Simulation summary

Q: What does rVV10 give for Ca3La3AlGa2Si3 in C2, No. 5 (remark: doubtful: it includes the strain energy of another functional's geometry)?
A: The formation energy per atom is -0.55 eV per atom.

Task: estimate the GGA-PBEsol result for Ba2SrMg2Sb4 in C2/m (remark: without LO-TO splitting).
Answer: highest-frequency Γ mode without LO–TO splitting 236 1/cm

Q: What does r2SCAN+D3(BJ) give for AlAsO4 in I4_1/amd, No. 141?
A: The formation energy per atom is -1.99 eV per atom.
Experiment gives AlAsO4 (P3121) a formation enthalpy of -1431.1 kJ/mol (298.15 K).

Task: estimate the GW (G₀W₀@PBE) result for InY2AlN4 (indium yttrium aluminum nitride) in I-4, No. 82.
Answer: calculated Eg 2.64 eV

Q: What does BEEF-vdW give for CdI2-type SiS2 in P-3m1, No. 164 (+1% uniaxial strain along [11-20], other dimensions held)?
A: The strain energy is 1.000 meV atom⁻¹ and the longitudinal stress in uniaxial tension (+) or compression (−) is 1.753 GPa.

Q: What does r²SCAN give for Cs2Mg3SiAs4 in C222, No. 21?
A: The average electronic part of the relative permittivity is 6.276 and the long-wavelength refractive index n∞ averaged over polarisation directions is 2.505.

Task: estimate the AM05 result for FePt3B2 in Fmm2 (remark: doubtful: it includes the strain energy of another functional's geometry).
Answer: formation energy per atom -0.05 eV per atom

Task: estimate the LDA result for AlB2-type MgB2 (+3% uniaxial strain along [11-20]).
Answer: average DOS within approximately ±0.2 eV of the Fermi level 0.235 states/eV per atom, mean magnitude of the group velocity on the Fermi surface 8.368 10⁵ m/s, strain energy 10.87 meV atom⁻¹ and longitudinal stress in uniaxial tension (+) or compression (−) 12.36 GPa

Task: estimate the HSE result for CaZn2Ag2 intermetallic in I4/mmm, No. 139.
Answer: average DOS within approximately ±0.2 eV of the Fermi level 0.363 states/eV per atom

Task: estimate the GGA-PBEsol result for Cs2KInBr4 in P2/m.
Answer: volume 40.2 Å^3/atom

Task: estimate the HSE result for HfZrCSe in P6_3mc, No. 186 (on the lattice of HfZrCS).
Answer: average DOS within approximately ±0.2 eV of the Fermi level 0.153 states/eV per atom

Task: estimate the GGA-PBEsol result for CuMg2GaS4 in I-4 (remark: without LO-TO splitting).
Answer: highest-frequency Γ mode without LO–TO splitting 357 1/cm

Q: What does SevenNet-l3i5 (machine-learned potential) give for MgZn4Se2Te3 in I-4m2, No. 119 (+1.2% uniaxial strain along [001])?
A: The strain energy is 0.360 meV atom⁻¹ and the longitudinal stress in uniaxial tension (+) or compression (−) is 0.354 GPa.

Task: estimate the r²SCAN result for BaCaPd2O6 in Amm2 (remark: doubtful).
Answer: electron band mass 1.24 m₀

Task: estimate the MACE-MPA-0 (machine-learned potential) result for NaLiBe2Sb2 in P-3m1.
Answer: min. optical phonon freq. at Γ (imag. as negative) 59.28 1/cm

Q: What does RPA@r2SCAN give for ZrRh2Ag intermetallic in P4/mmm, No. 123?
A: The formation energy per atom is -0.51 eV per atom.